First-principles data

HSE06 predicts that a (100) slab of SrAu2SnS4 (I222, #23) (9.7 Å thick film) has an electron affinity of 3.71 eV.
HSE06 predicts that the (001) surface of TaTi2O6 (P42/mnm) (13.4 Å film) has a magnetic moment of 0.11 μB per atom.
PBEsol predicts that a V_Au^{0} center (next to 12 Au) in Au6ZnGa (C2/m, #12) (32-atom host supercell) (remark: doubtful) has a density of states within about 0.4 eV of the Fermi level of 0.271 states/eV per atom.
r²SCAN gives a V_Ga^{0} center in Sr4Zn3Ga (Pmm2, #25) (32-atom host supercell) a largest shift of a host atom of 0.203 Å.
r²SCAN predicts that Hg2Zn3CdS2Se4 (P1, #1) has a bulk modulus of 60 GPa.
OFR2 predicts that a Ca_Ta center (site 2 of 2) in 6R-tantalum(IV) sulfide (R3m, #160) (1 of 8 replaced) (remark: doubtful: it includes the strain energy of another functional's geometry) has a substitution energy of 1.29 eV.
r²SCAN gives a neutral Pb vacancy in a sheet of In2PbF4 (28-atom cell) (remark: doubtful) an electron affinity of 5.13 eV.
PBEsol+DMFT gives copper bismuthate (Bi2CuO4) (I4/mmm, #139) a largest lasting moment of a d shell in the paramagnet of 0.296 μB, a largest instantaneous moment of a d shell of 0.808 μB and a mass enhancement of the quasiparticles of 2.390.